formula	symmetry	system	theory	remark	result
alpha-Si3N4	P31c	Al_i defect, chemical potentials referenced to the elemental phases	r2SCAN with HSE06 band edges	a lower state may be missing; the guest may have taken a host atom's site; not checked against measurements	formation energy with Fermi level in mid gap 3.90 eV; most stable charge with Fermi level in mid gap 1 e
H-covered (000-1) face of 4H-SiC	-	reaction SiCl2(g) + H* → SiHCl2* (insertion in a surface bond) at a surface C atom, surface supercell of 0.98 nm²	rev-vdW-DF2//r2SCAN+rVV10	not checked against measurements	adsorption energy before reaction (negative if bound) -0.35 eV; reaction energy (from the separated reactants to the product) -1.74 eV
pristine Ru(0001)	-	C atom (in C8H20N2Si; bonded to 3 H and C; C-C 1.52 Å; one of 3 alike) of reacted SiH2(NHtBu)2 (split into C8H21N2Si (on Ru) and H (on Ru)), adsorbate coverage of 0.63 per nm²	RPBE ΔSCF on r2SCAN+rVV10 geometries	its lab check passed, but had no case like this; other products may be lower	core-level C 1s binding energy (from the Fermi level, calibrated to one measured line) 284.45 eV
the gas-phase dissociative ionization e⁻ + GeCl3Br → GeCl2Br⁺ + Cl + 2 e⁻	-	-	B2GP-PLYP-D3(BJ)//ωB97X-D3(BJ)	not checked against measurements	thermochemical threshold energy at 0 K 12.03 eV
amorphous SiO2 with 4.1×10¹⁴ OH/cm²	-	reaction O-H* + SiH2(NEt2)2 → O-SiH2(NEt2)* + HNEt2 (SiH2(NEt2)2 = bis(diethylamino)silane) at a full inhibitor layer of (dimethylamino)trimethylsilane (bound by SiMe3(NMe2) + H* → SiC3H9* + C2H7N; 2.8 per nm²), less one molecule per cell,, 1.45 nm² slab cell, gas phase at 10 Pa	transition-state theory on optB88-vdW//r2SCAN+rVV10	not checked against measurements; one patch of a glass that a learned potential made; the slab has a lower form; with estimated vibrations	log10 of the net rate per site in s⁻¹, ignoring competing reactions (150 °C) 0.8; log10 of the net rate per site in s⁻¹, ignoring competing reactions (250 °C) 0.0; log10 of the net rate per site in s⁻¹, ignoring competing reactions (350 °C) -0.6
CaPtCd	Pnma	r2SCAN-optimized geometry with lattice parameters b < a < c	r2SCAN with spin–orbit coupling + Boltzmann transport with a constant mean free path	not checked against measurements	transverse orbital magnetoresistance Δρ/ρ (averaged over three axes, with field times mean free path at 100 T nm) 3.6 %; transverse orbital magnetoresistance Δρ/ρ (averaged over three axes, with field times mean free path at 1000 T nm) 69 %; longitudinal orbital magnetoresistance Δρ/ρ (averaged over three axes, with field times mean free path at 100 T nm) 0.90 %; longitudinal orbital magnetoresistance Δρ/ρ (averaged over three axes, with field times mean free path at 1000 T nm) 13 %
t-Hf0.25Zr0.75O2:Gd (P42/nmc) with 12.5% Gd on the cation sublattice and 3.12% charge-compensating V_O on the O sublattice	-	zero stress, one Zr21Hf7Gd4O62 special quasirandom structure (SQS)	LDA	not checked against measurements; the atoms moved further after the cell was relaxed, which leaves some stress	shortest edge of the pseudocubic cell 5.078 Å; middle edge of the pseudocubic cell 5.081 Å; longest edge of the pseudocubic cell 5.096 Å
amorphous Al2O3 with 7.2×10¹⁴ OH/cm²	-	reaction O-H* + APTES → O-Si(OEt)2(C3H8N)* + EtOH (APTES = (3-aminopropyl)triethoxysilane), 1.11 nm² slab cell, gas phase at 10 Pa	transition-state theory on HSE06-D3(BJ)//r2SCAN+rVV10	not checked against measurements; one patch of a glass that a learned potential made; the slab has a lower form	Arrhenius activation energy of desorption of the gaseous product (250 °C) 0.90 eV; log10 of the rate constant of desorption of the gaseous product in s⁻¹ (250 °C) 8.5